Calculated properties

LDA predicts that InGaTe$_2$ [P3m1] has a lowest zone-center optical phonon frequency (negative if imaginary) of 17.65 cm-1.
PBEsol predicts that BaCd$_3$Te$_4$ [Cmmm] has a lowest zone-center optical phonon frequency (negative if imaginary) of -62.21 cm-1.
MACE-MPA-0 (machine-learned potential) predicts that CaIrNiP$_2$ [I$\bar{4}$m2] has a lowest zone-center optical phonon frequency (negative if imaginary) of 63.65 cm-1.
r²SCAN predicts that BaCaGe$_4$Se$_{10}$ [P1] has a lowest zone-center optical phonon frequency (negative if imaginary) of 33.74 cm-1.
r²SCAN predicts that Tl$_3$NbO$_4$ [Imm2] (at p = 2 GPa) has a lowest zone-center optical phonon frequency (negative if imaginary) of 29.27 cm-1, a mean electronic dielectric constant ε$_∞$ of 5.177 and a directionally averaged long-wavelength refractive index of 2.275.
PBEsol predicts that SrGaAlTe$_4$ [P4/nbm] has a lowest zone-center optical phonon frequency (negative if imaginary) of 39.38 cm-1.
HSE06 predicts that manganese (Mn) [R$\bar{3}$m] (+2% (0001) biaxial strain) (remark: doubtful: the cell may not be fully relaxed) has a lowest zone-center optical phonon frequency (negative if imaginary) of -59.37 cm-1.
r²SCAN predicts that Cr$_3$N [P$\bar{6}$m2] (remark: doubtful) has a lowest zone-center optical phonon frequency (negative if imaginary) of 76.69 cm-1.